{"compound": "Y₄Ga₃Sn", "space_group": "Pmm2, #25", "method": "vdW-DF-C09", "remark": "doubtful: it includes the strain energy of another functional's geometry", "formation energy from the elements [eV per atom]": -0.75}
{"compound": "TaFe4Zn", "space_group": "F-43m", "method": "MACE-MPA-0 (machine-learned potential)", "formation energy from the elements [eV per atom]": -0.10}
{"compound": "Ti₅Au", "space_group": "P4/mmm, #123", "method": "vdW-DF3-opt2", "remark": "doubtful: it includes the strain energy of another functional's geometry", "formation energy from the elements [eV per atom]": -0.15}
{"compound": "MnRuCl6", "space_group": "C2/m", "method": "LDA", "remark": "doubtful: it includes the strain energy of another functional's geometry", "formation energy from the elements [eV per atom]": -0.91}
{"compound": "La2NiSb", "space_group": "Pnma", "method": "optB86b-vdW", "remark": "doubtful: it includes the strain energy of another functional's geometry", "formation energy from the elements [eV per atom]": -0.83}
{"compound": "Ru₆Al₅Si", "space_group": "Cmmm, #65", "method": "r2SCAN", "formation energy from the elements [eV per atom]": -0.75}
{"compound": "CdGaPSe", "space_group": "R3m, #160", "method": "PET-OMat-S (machine-learned potential)", "formation energy from the elements [eV per atom]": -0.44}
{"compound": "Pd₆PbSb", "space_group": "Cm, #8", "method": "MACE-MPA-0 (machine-learned potential)", "formation energy from the elements [eV per atom]": -0.34}